Simulation summary

1. Po (space group Pm-3m), (311) surface, 8.0 Å film: optPBE-vdW WF 4.42 eV
2. Hf4TaNb2C7 (space group Cm): SCAN (remark: doubtful: it includes the strain energy of another functional's geometry) Hf4Nb3C7–Hf4Ta3C7 mixing energy (C2/m endmembers as reference) -0.948 meV per atom
3. PtSi4P4 (space group P1), As on the P site (site 3 of 4), 12.5% As: r2SCANh (remark: doubtful) calculated widest DOS gap near the Fermi level EF 0.546 eV, calculated energy gap between occupied and unoccupied states 0.546 eV
4. BaAgSbSe3 (space group P2_1/m), Mg on the Sb site, 1 in 4: DFT-r2SCAN calculated widest DOS gap near the Fermi level EF 1.283 eV, calculated energy gap between occupied and unoccupied states 0.000 eV
5. Ag9Cu (space group C2/m): HISS calculated band gap 0.00 eV
6. Ti2PtCuAl2 (space group P-6m2), Hf on the Ti site, 1 in 16: DFT-r2SCAN (remark: doubtful: the cells may differ in a second way, such as a distortion that only some of them made, so their differences needn't come from the stated change) substitution energy -0.29 eV
7. (100) Y8Ag2Ga surface (space group C2/m), 8.4 Å film: DFT-r2SCAN WF 3.13 eV
8. silicon carbide (SiC) (space group R3m), isolated sheet, 2 layers: r2SCAN+rVV10 direction-averaged hole mass mh (harmonic mean) 1.283 m_0